Calculated properties

Crystal, System, Method, Remark, log10[k(250 °C)/s⁻¹] for the adsorbed precursor state reacting
a-SiO₂ with an OH site density of 4.1 sites/nm², "reaction O-[C5H13O2Si]* + Hf(OtBu)4 → O-Hf(OtBu)3* + [C5H13O2Si]OtBu (Hf(OtBu)4 = tetrakis(tert-butoxo)hafnium) at a full inhibitor layer of trimethoxy(propyl)silane (bound by Si(nPr)(OMe)3 + H* → SiC5H13O2* + CH4O; 2.8 per nm²), less one molecule per cell,, in-plane cell area 1.45 nm², pressure of the gas 10 Pa", transition-state theory on rev-vdW-DF2//r²SCAN+rVV10, not checked against measurements; an unconfirmed saddle; crowded by its periodic images; one patch of a glass that a learned potential made; the slab has a lower form; with estimated vibrations, -17.3